Computed values

At the DFT (LDA) level, the (001) surface plane of Al4Cu (space group Immm, orthorhombic) (21.1 Å thick film) (remark: doubtful: it includes the strain energy of another functional's geometry) shows a surface energy of 1.02 J/m².
At the PET-OMAD-S (machine-learned potential) level, the (11-20) surface plane of ordered CdS0.6Se0.4 (space group R3m, rhombohedral) (6.4 Å thick film) shows a surface energy of 0.41 J/m².
According to DFT-r2SCAN, the (110) surface of NiAg2Al3 (space group P4/mmm) (6.3 Å film) (remark: doubtful: it includes the strain energy of another functional's geometry) has a surface energy of 1.15 J/m².
At the DFT-PBEsol level, the (100) surface plane of GaCu2BS4 (space group I-4, tetragonal) (5.1 Å thick film) shows a surface energy of 0.90 J/m².